Computed values

Q: What does r²SCAN give for orthorhombic ScCu5Au6 in Cmmm?
A: The computed band gap is 0.00 eV.

Task: estimate the r2SCAN+rVV10 result for triclinic C20H28Cu3N4O16 in P-1.
Answer: total magnetic moment per atom 0.01 Bohr magnetons per atom